First-principles data

Formula & System & Theory & Remark & Shortest Al-C bond distance [Å] & Maximum bond distance r$_{max}$(Al–C) [Å] & Smallest r(Al–W) to a substrate atom [Å] & Longest Al–W bond length to the surface [Å] & Height h above the top non-H atom of the adsorbate-free slab [Å] \\
\hline
pristine W(110) & Al atom (in C2H6Al; bonded to 2 C, and to 4 W of the surface) of the adsorbed product of the step AlHMe2 → AlMe2* + H*, 0.88 nm⁻² coverage & r2SCAN+rVV10 & the product may have lower forms & 1.95 & 2.06 & 2.67 & 3.20 & 2.2 \\